Calculated properties

Formula	Method	Interface energy per unit area [J m⁻²]
VPt2/GaSb(110) Schottky contact	DFT (r2SCAN)	0.50
Rh on InGaAs2(110)	DFT (r2SCAN)	-0.14
Cu on β-Ga2O3(100)	DFT (r2SCAN)	1.94
PdBi2 on ZnO(000-1)	DFT (r2SCAN)	1.17